First-principles data

SbSe3Te (P21/m, no. 11), at 3 GPa
functional: OFR2
remark: doubtful: the cell's symmetry or starting geometry may have kept it from a lower structure
R at 589 nm: 46.59 %
refractive index n (λ = 589 nm): 3.345
k at 589 nm: 2.484
refractive index n (λ = 193 nm): 1.087
k at 193 nm: 1.661

Cd2CuInS4 (Cm, no. 8)
functional: HSE12
R at 589 nm: 19.01 %
refractive index n (λ = 589 nm): 2.494
k at 589 nm: 0.330
refractive index n (λ = 193 nm): 2.827
k at 193 nm: 1.187